formula  symmetry  case  theory  remark  result
TiN  Fm-3m  free-standing 0.64 nm thick (100) film, 3 atomic layers, with 5.6 N atoms/nm² adsorbed in an ordered layer on the top face  DFT (r2SCAN)  the adsorbed layer is unstable against desorbing as molecules  optimized spacing between layers 1 and 2, counted from the top surface 2.124 Å; optimized spacing between layers 2 and 3, counted from the top surface 2.089 Å
Mo$_2$N (dimolybdenum nitride)  I4$_1$/amd, #141  freestanding 0.75 nm (101) film, 12 atomic planes thick, molybdenum outermost on each side, initially 0.94 Å from the molybdenum–nitrogen plane beneath  DFT (r2SCAN)  -  optimized spacing between layers 1 and 2, counted from the top surface 0.760 Å; relaxed d_2,3 (top layer = 1, negative for inverted layer order) -0.060 Å; optimized spacing between layers 3 and 4, counted from the top surface 0.948 Å
Mo  Im-3m  free-standing 1.12 nm thick (110) film, 5 atomic layers, with 7.1 Cl atoms/nm² adsorbed in an ordered layer on the top face  DFT (r2SCAN)  -  optimized spacing between layers 1 and 2, counted from the top surface 2.163 Å; optimized spacing between layers 2 and 3, counted from the top surface 2.245 Å; optimized spacing between layers 3 and 4, counted from the top surface 2.244 Å
WSi$_2$ (tungsten disilicide)  I4/mmm, #139  freestanding 0.68 nm (110) film, 3 layers of atoms, upper face decorated with ordered oxygen adatoms at an areal density of 5.6 nm⁻²  DFT (r2SCAN)  -  optimized spacing between layers 1 and 2, counted from the top surface 2.274 Å; optimized spacing between layers 2 and 3, counted from the top surface 2.264 Å
Cu (copper)  Fm$\bar{3}$m, #225  freestanding 0.76 nm (110) film, 6 layers of atoms, upper face decorated with ordered fluorine adatoms at an areal density of 5.5 nm⁻²  DFT (r2SCAN)  -  optimized spacing between layers 1 and 2, counted from the top surface 1.247 Å; optimized spacing between layers 2 and 3, counted from the top surface 1.236 Å; optimized spacing between layers 3 and 4, counted from the top surface 1.276 Å
TaP (tantalum phosphide)  I4$_1$md, #109  freestanding 1.74 nm (112) film, 16-atomic-layer slab, asymmetrically terminated, topmost layer Ta  DFT (r2SCAN)  magnetic here, unlike the bulk, perhaps spuriously  relaxed d_1,2 (top layer = 1, negative for inverted layer order) -0.054 Å; optimized spacing between layers 2 and 3, counted from the top surface 1.972 Å; optimized spacing between layers 3 and 4, counted from the top surface 0.464 Å
TiSi$_2$ (titanium disilicide)  Fddd, #70  freestanding 0.62 nm (010) film, ordered chlorine adatoms on the upper surface at 4.9 per nm², 9 atomic planes, both surfaces ending in silicon and cut 0.72 Å above the nearest underlying titanium plane, axes a, b, c in order of increasing length  DFT (r2SCAN)  -  optimized spacing between layers 1 and 2, counted from the top surface 0.597 Å; optimized spacing between layers 2 and 3, counted from the top surface 0.884 Å; optimized spacing between layers 3 and 4, counted from the top surface 0.450 Å
Al  Fm-3m  free-standing 1.15 nm thick (111) film, 5 atomic layers, with 7.3 N atoms/nm² adsorbed in an ordered layer on the top face  DFT (r2SCAN)  -  optimized spacing between layers 1 and 2, counted from the top surface 2.403 Å; optimized spacing between layers 2 and 3, counted from the top surface 2.341 Å; optimized spacing between layers 3 and 4, counted from the top surface 2.286 Å